Formula	System	Method	Remark	Result
(CH$_3$)$_3$CNH$_2$* → CH$_3$C(CH$_2$)(CH$_3$)NH$_2$* + H* on Ru(0001) already carrying 5.9 × 10¹⁴ CH$_3$/cm²	surface cell area 1.02 nm²	harmonic transition-state theory on rev-vdW-DF2	this method missed its lab check on clean surfaces' barriers; any barrier to entering the layer is left out; may be too fast, as any rise to the separated fragments isn't counted	common logarithm of the reaction probability per surface collision from the gas phase at 300 °C, layer blocking not included -5.1
IrCl(CO)$_3$* dissociation into IrCl(CO)$_2$* and CO* on Si-precovered Ir(111) (7.8 Si/nm²)	surface cell area 1.03 nm²	harmonic transition-state theory on optB88-vdW//rev-vdW-DF2	the same calculation in rev-vdW-DF2 missed its lab check on clean surfaces' barriers; the barrier may be far too high, as the path may not begin at the reactant's lowest pose; only an estimate, as no saddle converged; may be too fast, as any rise to the separated fragments isn't counted	log10 γ at 300 °C, γ = reaction probability per gas-surface collision 0.0
N$_2$H$_4$* → NH$_2$NH* + H* on Mo(110) precovered with 5.3 Cl/nm²	surface cell area 1.12 nm²	harmonic transition-state theory on optB88-vdW//rev-vdW-DF2	the same calculation in rev-vdW-DF2 missed its lab check on clean surfaces' barriers; the layer rearranges into a higher form than its reference, and a lower one may exist; any barrier to entering the layer is left out	common logarithm of the reaction probability per surface collision from the gas phase at 300 °C, layer blocking not included 0.0
HCHO* → CH$_2$* + O* step on an Rh(111) slab with 2.5 Me-amd per nm² already adsorbed	1.57 nm² cell, Me-amd: N,N'-dimethylacetamidinate	harmonic transition-state theory on optB88-vdW//rev-vdW-DF2	the same calculation in rev-vdW-DF2 missed its lab check on clean surfaces' barriers; any barrier to entering the layer is left out	common logarithm of the reaction probability per surface collision from the gas phase at 300 °C, layer blocking not included -3.3
the reaction Al(CH3CH(CH2)CH3)3* → Al(CH3CH(CH2)CH3)2* + CH3CH(CH2)CH3* on Al/Ni-terminated NiAl(110) precovered with 1.8 CH3CH(CH2)CH3 per nm²	1.64 nm² cell	harmonic transition-state theory on RPBE//rev-vdW-DF2	may be too fast, as any rise to the separated fragments isn't counted	common logarithm of the reaction probability per surface collision from the gas phase at 300 °C, layer blocking not included -18.2
the reaction RuO4* → RuO3* + O* on Ru/Si-terminated CsCl-type RuSi(110) precovered with 7.2 CH3 per nm²	0.97 nm² cell	harmonic transition-state theory on rev-vdW-DF2	this method missed its lab check on clean surfaces' barriers; the surface itself rearranges; no saddle, and the path may rise further; may be too fast, as any rise to the separated fragments isn't counted	common logarithm of the reaction probability per surface collision from the gas phase at 300 °C, layer blocking not included 0.0
reaction Ti(N(CH3)2)3(Cp)* → Ti(N(CH3)2)2(Cp)* + N(CH3)2* on Si-terminated C54-TiSi2(111) precovered with 17.6 Ti per nm²	surface cell area 1.82 nm²	harmonic transition-state theory on rev-vdW-DF2	this method missed its lab check on clean surfaces' barriers; the surface itself rearranges; may be too fast, as any rise to the separated fragments isn't counted	log10 γ at 300 °C, γ = reaction probability per gas-surface collision 0.0
the reaction Ni(Me-amd)2* → Ni(CH3NC(CH3)NCH2)(Me-amd)* + H* on Ni/Si-terminated NiSi(111) precovered with 2.6 Si per nm²	1.54 nm² cell, Me-amd: N,N'-dimethylacetamidinate	harmonic transition-state theory on r2SCAN+rVV10//rev-vdW-DF2	the same calculation in rev-vdW-DF2 missed its lab check on clean surfaces' barriers; the saddle has no imaginary mode on a rigid slab; DFT didn't follow the whole path; may be too fast, as any rise to the separated fragments isn't counted	log10 γ at 300 °C, γ = reaction probability per gas-surface collision 0.0